Crystal & System & Theory & Remark & Free-surface segregation energy from a substitutional site in bulk Ir (negative if bound) (solute at its most stable site on either fracture surface) [eV] \\
\hline
Th-doped Ir Σ5 (310)[001] symmetric tilt grain boundary (fcc) & one segregated atom for every 0.94 nm² of boundary & r²SCAN & not checked against measurements & -5.41 \\